First-principles data

Compound	Case	Functional	Remark	Energy of the +1/0 transition level relative to the valence-band edge of ZnO [eV]
O vacancy in the interfacial region between an amorphous Al<sub>2</sub>O<sub>3</sub> film and the ZnO(11-20) substrate	distance to interface 1 = 2.1 Å, in a-Al<sub>2</sub>O<sub>3</sub>, Al coordination number 3	HISS	one site in one model; one charge is only metastable; a charge may be bound only by the small cell; the same calculation in HSE06 missed its lab check	3.96